| Crystal | Case | Theory | Remark | Molecular E_ads, negative for exothermic adsorption [eV] |
|---|---|---|---|---|
| amorphous SiO₂ with 4.1 OH/nm² | WCl5 adsorbed on a full inhibitor layer of (dimethylamino)trimethylsilane (bound by SiMe3(NMe2) + H* → SiC3H9* + C2H7N; 2.8 per nm²), 1.45 nm² supercell | HSE06-D3(BJ)//r2SCAN+rVV10 | not checked against measurements; one patch of a glass that a learned potential made; the slab has a lower form | -0.72 |
| amorphous Al2O3 with 7.2 OH per nm² | diethyl disulfide adsorbed, 1.11 nm² cell | ωB97M-V//r2SCAN+rVV10 | not checked against measurements; one patch of a glass that a learned potential made; the slab has a lower form | -1.15 |
| amorphous MoO3 with 4.1 OH per nm² (a model of molybdenum's native oxide) | MoOCl4 adsorbed, 1.46 nm² cell | r2SCAN+rVV10 | not checked against measurements; one patch of a glass that a learned potential made | -0.95 |
| amorphous TiO₂ with 4.1 OH/nm² | bis(ethylcyclopentadienyl)ruthenium adsorbed on a full inhibitor layer of acetic acid (bound by AcOH + OH* → C2H3O2* + H2O; 4.1 per nm²), less one molecule per cell,, 1.46 nm² supercell | r2SCAN+rVV10 | not checked against measurements; one patch of a glass that a learned potential made | -1.11 |